Computed values

PBE0-D3(BJ) run on the gas-phase reaction GaMe2(nBu) → GaHMe2 + C4H8, C4H8: 1-butene (remark: the same calculation in ωB97M-V missed its lab check) finished: single-step enthalpy barrier at 298 K = 131.3 kJ/mol, single-step entropy of activation, ΔS‡, at 298 K and 1 bar = -11 J/(mol K)
ωB97M-V//PBE0-D3(BJ) run on gas-phase reaction Ge(OtBu)2 → Ge(OH)(OtBu) + Me2C=CH2 (remark: not checked against measurements) finished: single-step enthalpy barrier at 298 K = 233.6 kJ/mol, single-step Gibbs free energy barrier at 298 K and 1 bar = 230 kJ/mol, single-step Gibbs free energy barrier at 500 K and 1 bar = 229 kJ/mol, single-step Gibbs free energy barrier at 700 K and 1 bar = 227 kJ/mol